Relaxed structures from a DFT study of an adlayer of CHC on Al-terminated Ni2Al3(10-11)

They can include metastable forms and reference structures, such as a clean host or a free molecule. Learned potentials proposed many of the starting structures, and made any amorphous part.

A slab (Al60C8H4Ni30), relaxed in rev-vdW-DF2 with the first 50 atoms held:
102
Lattice="11.7163 0 0 -5.5533 10.3166 0 0 0 27.5" pbc="T T F"
Al 5.361 1.13 6
Al 1.908 3.193 6
Al -1.546 5.256 6
Al 6.716 7.32 6
Al 3.262 9.383 6
Al 2.685 0.572 6.108
Al 8.154 1.882 6.054
Al -0.769 2.635 6.108
Al 4.7 3.946 6.054
Al 7.493 4.698 6.108
Al 1.246 6.009 6.054
Al 4.039 6.762 6.108
Al -2.208 8.072 6.054
Al 0.585 8.825 6.108
Al 6.055 10.136 6.054
Ni 9.837 0.777 7.418
Ni 6.383 2.841 7.418
Ni 2.929 4.904 7.418
Ni -0.524 6.967 7.418
Ni -3.978 9.031 7.418
Ni 7.162 0.221 7.528
Ni 3.708 2.284 7.528
Ni 0.254 4.348 7.528
Ni -3.2 6.411 7.528
Ni 5.063 8.474 7.528
Al 2.598 0.427 8.839
Al -0.856 2.49 8.839
Al 7.407 4.553 8.839
Al 3.953 6.617 8.839
Al 0.499 8.68 8.839
Al 5.391 1.179 8.892
Al 8.184 1.932 8.946
Al 1.937 3.243 8.892
Al 4.73 3.995 8.946
Al -1.517 5.306 8.892
Al 1.276 6.059 8.946
Al 6.746 7.369 8.892
Al -2.178 8.122 8.946
Al 3.292 9.433 8.892
Al 6.085 10.185 8.946
Ni 7.074 0.074 10.257
Ni 3.62 2.138 10.257
Ni 0.166 4.201 10.257
Ni -3.287 6.264 10.257
Ni 4.975 8.328 10.257
Ni 0.945 1.582 10.366
Ni 9.207 3.645 10.366
Ni 5.753 5.708 10.366
Ni 2.299 7.771 10.366
Ni -1.155 9.835 10.366
Al 8.106 1.798 11.603
Al 4.636 3.874 11.617
Al 2.592 0.436 11.673
Al -0.834 2.535 11.746
Al 1.975 3.274 11.738
Al 7.442 4.606 11.736
Al 1.178 5.92 11.701
Al -2.271 7.983 11.689
Al 0.504 8.677 11.671
Al 5.973 10.031 11.666
Al 5.417 1.218 11.798
Al -1.471 5.357 11.757
Al 3.994 6.655 11.755
Al 6.777 7.423 11.762
Al 3.269 9.471 11.825
Ni 0.811 1.395 13.114
Ni 9.078 3.445 13.134
Ni 5.669 5.511 13.144
Ni -1.247 9.733 13.148
Ni 9.896 0.816 13.222
Ni 6.371 2.948 13.186
Ni -0.501 7.113 13.247
Ni 2.261 7.579 13.18
Ni -3.898 9.124 13.21
Ni 2.897 4.979 13.261
Al 7.97 1.585 14.3
Al 0.683 8.929 14.342
Al 2.664 0.71 14.421
Al 1.67 3.256 14.384
Al 4.458 3.664 14.377
Al -1.65 5.294 14.403
Al 6.766 7.286 14.432
Al 5.279 1.169 14.624
Al -0.976 2.483 14.609
Al 7.391 4.519 14.607
Al 4.031 6.514 14.631
Al 3.523 9.246 14.552
Al 6.093 10.057 14.602
Al 1.165 6.075 14.672
Al -2.161 8.145 14.666
C 6.836 0.341 15.46
C 0.041 3.88 15.501
C 8.357 5.924 15.528
C 5.301 8.572 15.534
C 2.071 9.601 15.925
C 0.063 5.158 16.027
C -3.24 7.202 16.036
C 5.044 7.354 16.12
H -0.601 5.506 16.837
H 1.794 8.995 16.811
H -3.87 7.596 16.855
H 5.447 7.031 17.096

A slab (Al60C8H4Ni30), relaxed in rev-vdW-DF2 with the first 50 atoms held:
102
Lattice="11.7163 0 0 -5.5533 10.3166 0 0 0 27.5" pbc="T T F"
Al 5.361 1.13 6
Al 1.908 3.193 6
Al -1.546 5.256 6
Al 6.716 7.32 6
Al 3.262 9.383 6
Al 2.685 0.572 6.108
Al 8.154 1.882 6.054
Al -0.769 2.635 6.108
Al 4.7 3.946 6.054
Al 7.493 4.698 6.108
Al 1.246 6.009 6.054
Al 4.039 6.762 6.108
Al -2.208 8.072 6.054
Al 0.585 8.825 6.108
Al 6.055 10.136 6.054
Ni 9.837 0.777 7.418
Ni 6.383 2.841 7.418
Ni 2.929 4.904 7.418
Ni -0.524 6.967 7.418
Ni -3.978 9.031 7.418
Ni 7.162 0.221 7.528
Ni 3.708 2.284 7.528
Ni 0.254 4.348 7.528
Ni -3.2 6.411 7.528
Ni 5.063 8.474 7.528
Al 2.598 0.427 8.839
Al -0.856 2.49 8.839
Al 7.407 4.553 8.839
Al 3.953 6.617 8.839
Al 0.499 8.68 8.839
Al 5.391 1.179 8.892
Al 8.184 1.932 8.946
Al 1.937 3.243 8.892
Al 4.73 3.995 8.946
Al -1.517 5.306 8.892
Al 1.276 6.059 8.946
Al 6.746 7.369 8.892
Al -2.178 8.122 8.946
Al 3.292 9.433 8.892
Al 6.085 10.185 8.946
Ni 7.074 0.074 10.257
Ni 3.62 2.138 10.257
Ni 0.166 4.201 10.257
Ni -3.287 6.264 10.257
Ni 4.975 8.328 10.257
Ni 0.945 1.582 10.366
Ni 9.207 3.645 10.366
Ni 5.753 5.708 10.366
Ni 2.299 7.771 10.366
Ni -1.155 9.835 10.366
Al 8.093 1.801 11.603
Al 6.005 10.032 11.613
Al 2.608 0.466 11.706
Al -0.825 2.537 11.723
Al 4.64 3.849 11.69
Al 1.185 5.925 11.688
Al 3.966 6.628 11.694
Al 6.768 7.414 11.742
Al -2.266 7.959 11.692
Al 0.487 8.682 11.664
Al 5.426 1.183 11.839
Al 1.985 3.298 11.751
Al 7.434 4.578 11.762
Al -1.471 5.35 11.758
Al 3.303 9.471 11.796
Ni 0.815 1.393 13.088
Ni 9.113 3.402 13.144
Ni -1.311 9.703 13.119
Ni 9.918 0.816 13.176
Ni 2.943 5.054 13.234
Ni 5.688 5.534 13.174
Ni 2.22 7.65 13.156
Ni -3.92 9.072 13.209
Ni 6.324 2.926 13.296
Ni -0.462 7.081 13.251
Al 7.944 1.568 14.294
Al 0.602 8.98 14.33
Al 1.787 3.239 14.399
Al -1.59 5.254 14.406
Al 6.875 7.205 14.423
Al 5.94 9.87 14.395
Al 2.486 0.518 14.526
Al 4.126 6.809 14.462
Al 5.069 1.246 14.591
Al -0.881 2.459 14.582
Al 7.46 4.447 14.637
Al 3.339 9.332 14.626
Al 4.578 3.981 14.662
Al 1.249 6.062 14.668
Al -2.114 8.095 14.672
C 3.291 1.949 15.518
C 0.092 3.855 15.504
C 8.417 5.887 15.504
C 1.866 10.291 15.461
C 6.12 0.154 15.945
C 0.146 5.129 16.028
C -3.231 7.168 16.033
C 3.461 3.182 16.1
H -0.513 5.49 16.839
H -3.85 7.528 16.875
H 0.204 9.95 16.853
H 2.903 3.546 16.979

A slab (Al60C8H4Ni30), relaxed in rev-vdW-DF2 with the first 50 atoms held:
102
Lattice="11.7163 0 0 -5.5533 10.3166 0 0 0 27.5" pbc="T T F"
Al 5.361 1.13 6
Al 1.908 3.193 6
Al -1.546 5.256 6
Al 6.716 7.32 6
Al 3.262 9.383 6
Al 2.685 0.572 6.108
Al 8.154 1.882 6.054
Al -0.769 2.635 6.108
Al 4.7 3.946 6.054
Al 7.493 4.698 6.108
Al 1.246 6.009 6.054
Al 4.039 6.762 6.108
Al -2.208 8.072 6.054
Al 0.585 8.825 6.108
Al 6.055 10.136 6.054
Ni 9.837 0.777 7.418
Ni 6.383 2.841 7.418
Ni 2.929 4.904 7.418
Ni -0.524 6.967 7.418
Ni -3.978 9.031 7.418
Ni 7.162 0.221 7.528
Ni 3.708 2.284 7.528
Ni 0.254 4.348 7.528
Ni -3.2 6.411 7.528
Ni 5.063 8.474 7.528
Al 2.598 0.427 8.839
Al -0.856 2.49 8.839
Al 7.407 4.553 8.839
Al 3.953 6.617 8.839
Al 0.499 8.68 8.839
Al 5.391 1.179 8.892
Al 8.184 1.932 8.946
Al 1.937 3.243 8.892
Al 4.73 3.995 8.946
Al -1.517 5.306 8.892
Al 1.276 6.059 8.946
Al 6.746 7.369 8.892
Al -2.178 8.122 8.946
Al 3.292 9.433 8.892
Al 6.085 10.185 8.946
Ni 7.074 0.074 10.257
Ni 3.62 2.138 10.257
Ni 0.166 4.201 10.257
Ni -3.287 6.264 10.257
Ni 4.975 8.328 10.257
Ni 0.945 1.582 10.366
Ni 9.207 3.645 10.366
Ni 5.753 5.708 10.366
Ni 2.299 7.771 10.366
Ni -1.155 9.835 10.366
Al 8.115 1.805 11.614
Al 4.634 3.833 11.641
Al 1.185 5.919 11.607
Al 2.609 0.434 11.677
Al -0.848 2.505 11.689
Al 3.965 6.642 11.733
Al -2.282 7.974 11.666
Al 0.508 8.686 11.664
Al 6.017 10.021 11.67
Al 5.42 1.192 11.832
Al 1.935 3.262 11.832
Al 7.42 4.592 11.752
Al -1.493 5.345 11.817
Al 6.759 7.415 11.751
Al 3.302 9.482 11.803
Ni 0.877 1.413 13.119
Ni 5.606 5.508 13.098
Ni 2.187 7.549 13.133
Ni -1.233 9.687 13.104
Ni 9.998 0.821 13.23
Ni 9.07 3.482 13.197
Ni -0.537 7.117 13.192
Ni -3.909 9.09 13.192
Ni 6.429 2.864 13.272
Ni 2.938 4.926 13.263
Al 8.06 1.503 14.315
Al 0.989 5.75 14.313
Al 2.683 0.526 14.425
Al -0.747 2.682 14.393
Al 6.721 7.263 14.395
Al 0.655 8.857 14.358
Al 4.606 3.765 14.454
Al 3.426 9.236 14.524
Al 7.333 4.557 14.622
Al -1.716 5.352 14.57
Al 3.969 6.566 14.572
Al -2.224 8.126 14.643
Al 6.11 10.101 14.636
Al 5.208 1.165 14.68
Al 2.042 3.054 14.673
C -0.162 4.486 15.432
C 1.939 10.198 15.417
C 8.042 6.1 15.544
C 4.84 7.992 15.517
C 6.226 0.026 15.995
C 0.563 3.426 15.989
C -2.617 6.814 16.084
C 5.874 8.723 16.053
H 0.227 2.87 16.885
H 6.477 8.403 16.92
H 0.351 9.792 16.9
H -2.04 6.478 16.963

A slab (Al60C8H4Ni30), relaxed in rev-vdW-DF2 with the first 50 atoms held:
102
Lattice="11.7163 0 0 -5.5533 10.3166 0 0 0 27.5" pbc="T T F"
Al 5.361 1.13 6
Al 1.908 3.193 6
Al -1.546 5.256 6
Al 6.716 7.32 6
Al 3.262 9.383 6
Al 2.685 0.572 6.108
Al 8.154 1.882 6.054
Al -0.769 2.635 6.108
Al 4.7 3.946 6.054
Al 7.493 4.698 6.108
Al 1.246 6.009 6.054
Al 4.039 6.762 6.108
Al -2.208 8.072 6.054
Al 0.585 8.825 6.108
Al 6.055 10.136 6.054
Ni 9.837 0.777 7.418
Ni 6.383 2.841 7.418
Ni 2.929 4.904 7.418
Ni -0.524 6.967 7.418
Ni -3.978 9.031 7.418
Ni 7.162 0.221 7.528
Ni 3.708 2.284 7.528
Ni 0.254 4.348 7.528
Ni -3.2 6.411 7.528
Ni 5.063 8.474 7.528
Al 2.598 0.427 8.839
Al -0.856 2.49 8.839
Al 7.407 4.553 8.839
Al 3.953 6.617 8.839
Al 0.499 8.68 8.839
Al 5.391 1.179 8.892
Al 8.184 1.932 8.946
Al 1.937 3.243 8.892
Al 4.73 3.995 8.946
Al -1.517 5.306 8.892
Al 1.276 6.059 8.946
Al 6.746 7.369 8.892
Al -2.178 8.122 8.946
Al 3.292 9.433 8.892
Al 6.085 10.185 8.946
Ni 7.074 0.074 10.257
Ni 3.62 2.138 10.257
Ni 0.166 4.201 10.257
Ni -3.287 6.264 10.257
Ni 4.975 8.328 10.257
Ni 0.945 1.582 10.366
Ni 9.207 3.645 10.366
Ni 5.753 5.708 10.366
Ni 2.299 7.771 10.366
Ni -1.155 9.835 10.366
Al 8.109 1.804 11.613
Al -2.263 7.98 11.609
Al 5.993 10.034 11.61
Al 2.626 0.47 11.714
Al -0.816 2.54 11.728
Al 1.982 3.295 11.737
Al 4.64 3.84 11.692
Al 7.415 4.545 11.706
Al 1.17 5.908 11.688
Al 3.956 6.632 11.69
Al 0.48 8.678 11.684
Al 6.765 7.391 11.797
Al 3.302 9.47 11.795
Al 5.431 1.173 11.851
Al -1.525 5.337 11.86
Ni 0.845 1.379 13.065
Ni 5.659 5.554 13.149
Ni 2.188 7.643 13.139
Ni -1.329 9.643 13.14
Ni 9.904 0.838 13.178
Ni 9.147 3.413 13.188
Ni 2.966 5.017 13.201
Ni -3.98 9.11 13.167
Ni 6.357 2.947 13.32
Ni -0.435 7.006 13.29
Al 7.942 1.567 14.315
Al -2.393 7.76 14.312
Al 1.869 3.181 14.372
Al 7.55 4.719 14.398
Al 0.552 8.925 14.368
Al 5.937 9.948 14.417
Al 4.02 6.759 14.464
Al 2.51 0.445 14.552
Al 5.082 1.225 14.579
Al -0.781 2.409 14.599
Al -1.334 5.092 14.646
Al 6.6 7.36 14.603
Al 3.337 9.315 14.605
Al 4.636 3.985 14.677
Al 1.32 6.013 14.685
C 8.142 6.525 15.448
C 3.314 1.908 15.506
C 0.243 3.765 15.531
C 1.87 10.255 15.459
C 6.125 0.129 15.938
C -2.835 5.448 15.95
C 3.509 3.139 16.087
C 0.409 4.999 16.137
H 8.556 4.863 16.835
H 0.199 9.936 16.849
H 2.958 3.503 16.971
H -0.119 5.304 17.056

A slab (Al60C10H5Ni30), relaxed in rev-vdW-DF2 with the first 50 atoms held:
105
Lattice="11.7163 0 0 -5.5533 10.3166 0 0 0 27.5" pbc="T T F"
Al 5.361 1.13 6
Al 1.908 3.193 6
Al -1.546 5.256 6
Al 6.716 7.32 6
Al 3.262 9.383 6
Al 2.685 0.572 6.108
Al 8.154 1.882 6.054
Al -0.769 2.635 6.108
Al 4.7 3.946 6.054
Al 7.493 4.698 6.108
Al 1.246 6.009 6.054
Al 4.039 6.762 6.108
Al -2.208 8.072 6.054
Al 0.585 8.825 6.108
Al 6.055 10.136 6.054
Ni 9.837 0.777 7.418
Ni 6.383 2.841 7.418
Ni 2.929 4.904 7.418
Ni -0.524 6.967 7.418
Ni -3.978 9.031 7.418
Ni 7.162 0.221 7.528
Ni 3.708 2.284 7.528
Ni 0.254 4.348 7.528
Ni -3.2 6.411 7.528
Ni 5.063 8.474 7.528
Al 2.598 0.427 8.839
Al -0.856 2.49 8.839
Al 7.407 4.553 8.839
Al 3.953 6.617 8.839
Al 0.499 8.68 8.839
Al 5.391 1.179 8.892
Al 8.184 1.932 8.946
Al 1.937 3.243 8.892
Al 4.73 3.995 8.946
Al -1.517 5.306 8.892
Al 1.276 6.059 8.946
Al 6.746 7.369 8.892
Al -2.178 8.122 8.946
Al 3.292 9.433 8.892
Al 6.085 10.185 8.946
Ni 7.074 0.074 10.257
Ni 3.62 2.138 10.257
Ni 0.166 4.201 10.257
Ni -3.287 6.264 10.257
Ni 4.975 8.328 10.257
Ni 0.945 1.582 10.366
Ni 9.207 3.645 10.366
Ni 5.753 5.708 10.366
Ni 2.299 7.771 10.366
Ni -1.155 9.835 10.366
Al 5.997 10.034 11.595
Al 2.604 0.464 11.696
Al 5.412 1.248 11.744
Al 8.097 1.767 11.683
Al -0.837 2.496 11.717
Al 4.65 3.861 11.694
Al 7.445 4.579 11.723
Al 1.193 5.923 11.695
Al 3.956 6.635 11.695
Al -2.252 7.959 11.661
Al 0.504 8.726 11.72
Al 1.962 3.289 11.759
Al -1.467 5.345 11.751
Al 6.773 7.411 11.796
Al 3.316 9.448 11.834
Ni 0.811 1.353 13.079
Ni 9.161 3.443 13.12
Ni -1.3 9.712 13.095
Ni 9.824 0.827 13.248
Ni 6.432 2.941 13.215
Ni 5.71 5.559 13.169
Ni -0.471 7.052 13.219
Ni 2.154 7.66 13.165
Ni -3.87 9.066 13.155
Ni 2.999 5.021 13.284
Al 5.907 9.809 14.287
Al 5.331 1.14 14.396
Al 1.891 3.154 14.394
Al -1.553 5.243 14.405
Al 4.082 6.85 14.38
Al 2.533 0.476 14.516
Al -0.778 2.445 14.537
Al 8.106 1.906 14.637
Al 4.661 3.963 14.649
Al 7.496 4.558 14.558
Al 1.269 5.982 14.649
Al 6.867 7.257 14.567
Al -2.189 8.05 14.602
Al 0.432 8.776 14.553
Al 3.061 9.49 14.65
C 5.368 8.196 15.424
C 3.31 1.962 15.495
C 0.189 3.829 15.505
C 1.104 10.295 15.548
C 8.49 5.877 15.552
C 4.394 2.595 16.05
C 0.195 5.091 16.045
C 4.086 8.343 15.965
C 7.686 0.683 16.14
C -3.121 7.14 16.098
H -0.484 5.436 16.845
H 5.013 2.182 16.864
H 3.742 7.8 16.867
H 8.223 0.357 17.046
H -3.675 7.484 16.985

A slab (Al60C10H5Ni30), relaxed in rev-vdW-DF2 with the first 50 atoms held:
105
Lattice="11.7163 0 0 -5.5533 10.3166 0 0 0 27.5" pbc="T T F"
Al 5.361 1.13 6
Al 1.908 3.193 6
Al -1.546 5.256 6
Al 6.716 7.32 6
Al 3.262 9.383 6
Al 2.685 0.572 6.108
Al 8.154 1.882 6.054
Al -0.769 2.635 6.108
Al 4.7 3.946 6.054
Al 7.493 4.698 6.108
Al 1.246 6.009 6.054
Al 4.039 6.762 6.108
Al -2.208 8.072 6.054
Al 0.585 8.825 6.108
Al 6.055 10.136 6.054
Ni 9.837 0.777 7.418
Ni 6.383 2.841 7.418
Ni 2.929 4.904 7.418
Ni -0.524 6.967 7.418
Ni -3.978 9.031 7.418
Ni 7.162 0.221 7.528
Ni 3.708 2.284 7.528
Ni 0.254 4.348 7.528
Ni -3.2 6.411 7.528
Ni 5.063 8.474 7.528
Al 2.598 0.427 8.839
Al -0.856 2.49 8.839
Al 7.407 4.553 8.839
Al 3.953 6.617 8.839
Al 0.499 8.68 8.839
Al 5.391 1.179 8.892
Al 8.184 1.932 8.946
Al 1.937 3.243 8.892
Al 4.73 3.995 8.946
Al -1.517 5.306 8.892
Al 1.276 6.059 8.946
Al 6.746 7.369 8.892
Al -2.178 8.122 8.946
Al 3.292 9.433 8.892
Al 6.085 10.185 8.946
Ni 7.074 0.074 10.257
Ni 3.62 2.138 10.257
Ni 0.166 4.201 10.257
Ni -3.287 6.264 10.257
Ni 4.975 8.328 10.257
Ni 0.945 1.582 10.366
Ni 9.207 3.645 10.366
Ni 5.753 5.708 10.366
Ni 2.299 7.771 10.366
Ni -1.155 9.835 10.366
Al 8.099 1.799 11.602
Al 2.6 0.453 11.698
Al -0.848 2.513 11.731
Al 4.612 3.862 11.662
Al 7.44 4.589 11.73
Al 1.185 5.922 11.685
Al 3.98 6.647 11.718
Al 6.783 7.415 11.747
Al -2.276 7.975 11.681
Al 0.502 8.681 11.668
Al 5.976 10.027 11.679
Al 5.425 1.214 11.793
Al 1.972 3.287 11.759
Al -1.469 5.351 11.757
Al 3.289 9.472 11.838
Ni 0.822 1.415 13.103
Ni 9.091 3.43 13.131
Ni 5.679 5.52 13.104
Ni 2.245 7.618 13.149
Ni -1.272 9.693 13.107
Ni 6.339 2.963 13.194
Ni 2.924 5.02 13.22
Ni -0.485 7.092 13.245
Ni -3.931 9.111 13.202
Ni 9.882 0.804 13.259
Al 7.904 1.585 14.285
Al 0.622 8.937 14.337
Al 1.782 3.234 14.421
Al -1.619 5.27 14.408
Al 6.728 7.293 14.4
Al 2.576 0.514 14.494
Al 5.185 1.215 14.53
Al 4.042 6.621 14.544
Al -0.93 2.508 14.578
Al 4.609 3.92 14.59
Al 7.41 4.504 14.589
Al 1.211 6.047 14.641
Al -2.177 8.103 14.642
Al 6.096 10.1 14.632
Al 3.432 9.266 14.666
C 6.728 0.357 15.409
C 3.387 1.914 15.52
C 0.082 3.872 15.514
C 8.387 5.9 15.512
C 5.069 7.922 15.538
C 0.131 5.149 16.032
C -3.265 7.181 16.016
C 1.914 9.62 15.961
C 3.544 3.151 16.082
C 5.219 9.158 16.138
H -0.537 5.521 16.83
H -3.924 7.563 16.816
H 1.589 9.062 16.861
H 3.012 3.525 16.973
H 4.694 9.477 17.053

A slab (Al60C10H5Ni30), relaxed in rev-vdW-DF2 with the first 50 atoms held:
105
Lattice="11.7163 0 0 -5.5533 10.3166 0 0 0 27.5" pbc="T T F"
Al 5.361 1.13 6
Al 1.908 3.193 6
Al -1.546 5.256 6
Al 6.716 7.32 6
Al 3.262 9.383 6
Al 2.685 0.572 6.108
Al 8.154 1.882 6.054
Al -0.769 2.635 6.108
Al 4.7 3.946 6.054
Al 7.493 4.698 6.108
Al 1.246 6.009 6.054
Al 4.039 6.762 6.108
Al -2.208 8.072 6.054
Al 0.585 8.825 6.108
Al 6.055 10.136 6.054
Ni 9.837 0.777 7.418
Ni 6.383 2.841 7.418
Ni 2.929 4.904 7.418
Ni -0.524 6.967 7.418
Ni -3.978 9.031 7.418
Ni 7.162 0.221 7.528
Ni 3.708 2.284 7.528
Ni 0.254 4.348 7.528
Ni -3.2 6.411 7.528
Ni 5.063 8.474 7.528
Al 2.598 0.427 8.839
Al -0.856 2.49 8.839
Al 7.407 4.553 8.839
Al 3.953 6.617 8.839
Al 0.499 8.68 8.839
Al 5.391 1.179 8.892
Al 8.184 1.932 8.946
Al 1.937 3.243 8.892
Al 4.73 3.995 8.946
Al -1.517 5.306 8.892
Al 1.276 6.059 8.946
Al 6.746 7.369 8.892
Al -2.178 8.122 8.946
Al 3.292 9.433 8.892
Al 6.085 10.185 8.946
Ni 7.074 0.074 10.257
Ni 3.62 2.138 10.257
Ni 0.166 4.201 10.257
Ni -3.287 6.264 10.257
Ni 4.975 8.328 10.257
Ni 0.945 1.582 10.366
Ni 9.207 3.645 10.366
Ni 5.753 5.708 10.366
Ni 2.299 7.771 10.366
Ni -1.155 9.835 10.366
Al -2.265 7.965 11.586
Al 5.996 10.045 11.593
Al 2.626 0.464 11.713
Al 5.421 1.226 11.742
Al 8.091 1.783 11.698
Al -0.815 2.505 11.744
Al 4.648 3.862 11.693
Al 7.426 4.556 11.684
Al 1.182 5.909 11.691
Al 3.942 6.637 11.673
Al 0.49 8.717 11.731
Al 1.983 3.295 11.75
Al -1.514 5.334 11.84
Al 3.321 9.454 11.842
Al 6.754 7.392 11.856
Ni 0.868 1.333 13.101
Ni 2.124 7.678 13.15
Ni -3.95 9.09 13.149
Ni -1.334 9.609 13.066
Ni 9.192 3.441 13.158
Ni 3.015 5.028 13.235
Ni 5.668 5.587 13.159
Ni 9.788 0.877 13.264
Ni 6.42 2.986 13.263
Ni -0.419 6.963 13.256
Al 5.239 1.138 14.348
Al 7.61 4.786 14.349
Al 4.054 6.928 14.333
Al -2.396 7.707 14.266
Al 5.816 9.796 14.269
Al 1.952 3.135 14.386
Al 2.581 0.356 14.562
Al -0.713 2.357 14.618
Al -1.243 5.047 14.613
Al 0.305 8.771 14.582
Al 2.931 9.559 14.615
Al 8.041 1.98 14.696
Al 4.724 3.978 14.669
Al 1.372 5.995 14.692
Al 6.712 7.321 14.771
C 6.559 0.018 15.514
C 3.545 1.796 15.45
C 0.329 3.715 15.54
C -3.44 6.416 15.457
C 5.174 8.266 15.458
C 3.645 3.035 16.041
C -2.675 5.364 15.964
C 3.888 8.452 15.97
C 0.468 4.958 16.134
C 7.567 0.713 16.152
H 3.024 3.366 16.891
H 8.739 4.791 16.863
H 3.529 7.926 16.876
H -0.08 5.266 17.04
H 8.069 0.369 17.071

A slab (Al60C10H5Ni30), relaxed in rev-vdW-DF2 with the first 50 atoms held:
105
Lattice="11.7163 0 0 -5.5533 10.3166 0 0 0 27.5" pbc="T T F"
Al 5.361 1.13 6
Al 1.908 3.193 6
Al -1.546 5.256 6
Al 6.716 7.32 6
Al 3.262 9.383 6
Al 2.685 0.572 6.108
Al 8.154 1.882 6.054
Al -0.769 2.635 6.108
Al 4.7 3.946 6.054
Al 7.493 4.698 6.108
Al 1.246 6.009 6.054
Al 4.039 6.762 6.108
Al -2.208 8.072 6.054
Al 0.585 8.825 6.108
Al 6.055 10.136 6.054
Ni 9.837 0.777 7.418
Ni 6.383 2.841 7.418
Ni 2.929 4.904 7.418
Ni -0.524 6.967 7.418
Ni -3.978 9.031 7.418
Ni 7.162 0.221 7.528
Ni 3.708 2.284 7.528
Ni 0.254 4.348 7.528
Ni -3.2 6.411 7.528
Ni 5.063 8.474 7.528
Al 2.598 0.427 8.839
Al -0.856 2.49 8.839
Al 7.407 4.553 8.839
Al 3.953 6.617 8.839
Al 0.499 8.68 8.839
Al 5.391 1.179 8.892
Al 8.184 1.932 8.946
Al 1.937 3.243 8.892
Al 4.73 3.995 8.946
Al -1.517 5.306 8.892
Al 1.276 6.059 8.946
Al 6.746 7.369 8.892
Al -2.178 8.122 8.946
Al 3.292 9.433 8.892
Al 6.085 10.185 8.946
Ni 7.074 0.074 10.257
Ni 3.62 2.138 10.257
Ni 0.166 4.201 10.257
Ni -3.287 6.264 10.257
Ni 4.975 8.328 10.257
Ni 0.945 1.582 10.366
Ni 9.207 3.645 10.366
Ni 5.753 5.708 10.366
Ni 2.299 7.771 10.366
Ni -1.155 9.835 10.366
Al 8.098 1.796 11.601
Al 2.608 0.474 11.741
Al -0.855 2.517 11.733
Al 4.613 3.84 11.656
Al 7.431 4.58 11.697
Al 1.204 5.912 11.688
Al 3.983 6.633 11.701
Al 6.776 7.416 11.747
Al -2.257 7.987 11.691
Al 0.515 8.686 11.68
Al 5.989 10.027 11.687
Al 5.422 1.218 11.797
Al 1.944 3.297 11.755
Al -1.491 5.373 11.754
Al 3.296 9.469 11.834
Ni 0.79 1.424 13.13
Ni 9.07 3.457 13.12
Ni 5.676 5.506 13.052
Ni 6.371 2.947 13.153
Ni 2.973 4.981 13.211
Ni 2.286 7.597 13.154
Ni -3.884 9.095 13.244
Ni -1.247 9.714 13.166
Ni 9.891 0.796 13.258
Ni -0.423 7.072 13.255
Al 7.932 1.586 14.285
Al 1.901 3.171 14.409
Al -1.503 5.211 14.409
Al 6.779 7.236 14.376
Al 0.668 8.913 14.356
Al 7.445 4.54 14.516
Al 4.105 6.615 14.505
Al 2.563 0.475 14.594
Al 5.233 1.229 14.567
Al -0.917 2.498 14.578
Al 4.68 3.966 14.603
Al 1.259 6.027 14.646
Al -2.179 8.044 14.642
Al 6.108 10.052 14.634
Al 3.456 9.258 14.653
C 6.77 0.351 15.423
C 3.251 2.003 15.549
C -0.147 4.002 15.527
C 8.181 6.055 15.48
C 5.122 7.923 15.52
C 0.964 4.641 16.03
C 1.961 9.615 15.969
C 4.313 2.703 16.087
C -2.459 6.689 16.052
C 5.246 9.133 16.161
H 1.608 4.229 16.827
H -1.855 6.282 16.881
H 1.652 9.063 16.879
H 4.892 2.371 16.965
H 4.709 9.421 17.078
